Simulation summary

ordered In<sub>0.2</sub>Ga<sub>0.4</sub>Al<sub>0.4</sub>As (space group Cm, no. 8) / PET-OMat-S (machine-learned potential) (remark: without LO-TO splitting) / highest-frequency Γ mode without LO–TO splitting 344 1/cm
Y<sub>3</sub>CoAl<sub>3</sub>Sn<sub>2</sub> (space group P-62m, no. 189) / MACE-MPA-0 (machine-learned potential) (remark: without LO-TO splitting) / highest-frequency Γ mode without LO–TO splitting 318 1/cm
ordered Ba<sub>0.25</sub>Sr<sub>0.75</sub>ClI (space group I4mm, no. 107) / r²SCAN (remark: without LO-TO splitting) / highest-frequency Γ mode without LO–TO splitting 159 1/cm
Cs2SnP2 (space group Ibam) / MACE-MPA-0+D3(BJ) (machine-learned potential) (remark: without LO-TO splitting) / highest-frequency Γ mode without LO–TO splitting 304 1/cm